Crystal & Space group & Case & Theory & Result \\
\hline
AlGa$_2$As$_3$ & Imm2 & +1% biaxial strain in the (001) plane & DFT (PBEsol) & energy difference ΔE with respect to the unstrained lattice 1.455 meV per atom; avg. in-plane stress (+ = tension) 1.080 GPa \\
GeSi$_2$O$_6$ & C222 & +2% biaxial strain in the (010) plane & DFT (PBEsol) & energy difference ΔE with respect to the unstrained lattice 6.146 meV per atom; avg. in-plane stress (+ = tension) 3.517 GPa \\
SnSi3C4 & P-43m & -1.2% uniaxial strain along [111] & DFT (PBEsol) & energy difference ΔE with respect to the unstrained lattice 2.283 meV per atom; uniaxial tensile stress (negative in compression) -5.207 GPa \\
FeB-type TiSi & Pnma & +1.2% shear strain between [010] and [100] & PET-OMAD-S (machine-learned potential) & energy difference ΔE with respect to the unstrained lattice 0.895 meV per atom; shearing stress 1.661 GPa \\
SnSi$_2$O$_6$ & C222 & -1.5% biaxial strain in the (100) plane & DFT (PBE) & energy difference ΔE with respect to the unstrained lattice 2.885 meV per atom; avg. in-plane stress (+ = tension) -1.729 GPa \\
Pb$_6$S$_3$SeTe$_2$ & P2/m & +1.5% biaxial strain in the (001) plane & DFT (PBE) & energy difference ΔE with respect to the unstrained lattice 2.823 meV per atom; avg. in-plane stress (+ = tension) 0.969 GPa \\
Sn$_3$S$_5$Se & P3m1 & -0.75% biaxial strain in the (0001) plane & PBE+D3(BJ) & energy difference ΔE with respect to the unstrained lattice 1.203 meV per atom; avg. in-plane stress (+ = tension) -1.091 GPa \\
Ni$_2$HfSi$_2$ & I4/mmm & -1.6% biaxial strain in the (001) plane & PET-OMat-S (machine-learned potential) & energy difference ΔE with respect to the unstrained lattice 3.931 meV per atom; avg. in-plane stress (+ = tension) -3.053 GPa \\
Mo2N & I41/amd & +3% biaxial strain in the (001) plane & PET-OMAD-S (machine-learned potential) & energy difference ΔE with respect to the unstrained lattice 30.53 meV per atom; avg. in-plane stress (+ = tension) 13.52 GPa \\
tetragonal barium dioxide & - & -1% biaxial strain in the (110) plane & vdW-DF-cx & energy difference ΔE with respect to the unstrained lattice 1.748 meV per atom; avg. in-plane stress (+ = tension) -1.761 GPa \\
ScGeSbTe$_4$ & R3m & +2% biaxial strain in the (0001) plane & rVV10 & energy difference ΔE with respect to the unstrained lattice 5.077 meV per atom; avg. in-plane stress (+ = tension) 1.284 GPa \\
SnHfSr$_3$O$_7$ & I4mm & +2.25% biaxial strain in the (001) plane, other dimensions held & MACE-MPA-0 (machine-learned potential) & energy difference ΔE with respect to the unstrained lattice 13.40 meV per atom; avg. in-plane stress (+ = tension) 6.051 GPa \\
tetragonal lanthanum oxide chloride & - & +1.5% biaxial strain in the (100) plane & PET-OMAD-S (machine-learned potential) & energy difference ΔE with respect to the unstrained lattice 3.660 meV per atom; avg. in-plane stress (+ = tension) 1.818 GPa \\
rocksalt tin monotelluride & - & +2.25% biaxial strain in the (0001) plane & r2SCAN meta-GGA & energy difference ΔE with respect to the unstrained lattice 5.212 meV per atom; avg. in-plane stress (+ = tension) 1.308 GPa \\
YGe2InTe5 & P3m1 & -3% biaxial strain in the (0001) plane, other dimensions held & rev-vdW-DF2 & energy difference ΔE with respect to the unstrained lattice 17.76 meV per atom; avg. in-plane stress (+ = tension) -3.262 GPa \\
ordered GaTe$_{0.75}$Se$_{0.25}$ & P3m1 & +2.25% biaxial strain in the (0001) plane & PBE+D3(BJ) & energy difference ΔE with respect to the unstrained lattice 7.138 meV per atom; avg. in-plane stress (+ = tension) 1.805 GPa \\